(010)-oriented Cs2PbZn2S4 surface [C2/m], 6.1-Å-thick slab by GGA-PBEsol => electron affinity χ 1.41 eV
(010)-oriented LiSeAsS surface [Cm], 5.3-Å-thick slab by TASK => electron affinity χ 3.53 eV
(001)-oriented scheelite-type ErVO4 surface, 5.5-Å-thick slab by GGA-PBEsol => electron affinity χ 6.30 eV
(0001)-oriented alpha-Ga2O3 surface, 9.0-Å-thick slab by GGA-PBEsol => electron affinity χ 4.07 eV; vs measured: Ga2O3 (β): electron affinity = 4 eV (bulk)
(110)-oriented NaAgC2 surface [P4/mmm], 7.9-Å-thick slab by HSE => electron affinity χ 3.21 eV
Cs2LiFeCl6, (110)-oriented film, slab thickness of about 14 Å by GGA-PBEsol (remark: not the ground state) => electron affinity χ 5.87 eV
(001)-oriented RbO3 surface [P21/c], 7.4-Å-thick slab by HSE => electron affinity χ 3.46 eV
(010)-oriented Mg5SSe4 surface [Immm], 10.8-Å-thick slab by sX-LDA => electron affinity χ 3.52 eV
(110)-oriented Sr2AuN surface [P21/m], 8.9-Å-thick slab by LDA => electron affinity χ 1.56 eV
CdZn3Se2Te2 [P3m1], (11-20) surface, 10.5 Å film by r²SCAN+D3(BJ)-ATM => electron affinity χ 3.65 eV
(100)-oriented KFeAgF6 surface [C2], 11.8-Å-thick slab by GGA-PBEsol (remark: doubtful: the cells may be in different spin or electronic states, so their differences needn't come from the stated change) => electron affinity χ 6.63 eV
Ba2MgB2S6 [C2/m], (100) surface, 14.9 Å film by MGGAC => electron affinity χ 2.27 eV
InAl3As3Sb [R3m], (11-20) surface, 6.3 Å film by GGA-PBEsol => electron affinity χ 4.95 eV
YFBr2, Te substitutional on Br in a sheet, on 1 of 18 sublattice sites by HSEsol => electron affinity χ 5.21 eV
(100)-oriented Cd3Zn2S2Te3 surface [Imm2], 8.6-Å-thick slab by r²SCAN => electron affinity χ 3.83 eV
SrCaZnP2 [Cmc21], (010) surface, 8.0 Å film by r²SCAN => electron affinity χ 1.64 eV
In2AlAs2Sb [Cm], (010) surface, 6.5 Å film by TASK => electron affinity χ 4.06 eV
(100)-oriented MgZn2Te3 surface [I-4m2], 10.9-Å-thick slab by LDA => electron affinity χ 3.85 eV
(010)-oriented BaAgSbSe3 surface [P21/m], 4.2-Å-thick slab by optB88-vdW => electron affinity χ 3.01 eV
(110)-oriented Sr2CaBN3 surface [P4/mmm], 5.2-Å-thick slab by r²SCAN => electron affinity χ 1.44 eV
(100)-oriented AgCu2PSe4 surface [I-42m], 11.4-Å-thick slab by GGA-PBEsol => electron affinity χ 4.39 eV
Fr2RbSb [P63/mmc], (0001) surface, 12.0 Å film by HSE => electron affinity χ 1.58 eV
(110)-oriented NaAg2Cl3 surface [I4/mmm], 11.0-Å-thick slab by HISS => electron affinity χ 3.01 eV
Li3LaAs2, (10-10)-oriented film, ~11 Å thick, outermost Li replaced by Na by HSEsol => electron affinity χ 2.68 eV
Cs2PdHgCl6 [I4/mmm], (100) surface, 14.8 Å film by r²SCAN => electron affinity χ 4.96 eV
(010)-oriented LiO surface [Pnma], 9.8-Å-thick slab by HSE => electron affinity χ 1.92 eV
BaCoF6 [R-3m], (11-20) surface, 3.6 Å film by r²SCAN => electron affinity χ 7.49 eV
(100)-oriented ZnInNO surface [Pca21], 14.7-Å-thick slab by r²SCAN => electron affinity χ 4.89 eV
(11-20)-oriented Al5P2Sb3 surface [R3m], 4.2-Å-thick slab by r²SCAN => electron affinity χ 3.63 eV
(010)-oriented MgCdZnSe3 surface [Imm2], 8.3-Å-thick slab by PBEsol+D3(BJ) => electron affinity χ 4.05 eV
(001)-oriented KMnF3 surface [P21/m], 8.8-Å-thick slab by HSEsol (remark: not the ground state) => electron affinity χ 1.91 eV
(110)-oriented Ag2BiSbSe4 surface [Imma], 11.4-Å-thick slab by SG4 => electron affinity χ 3.77 eV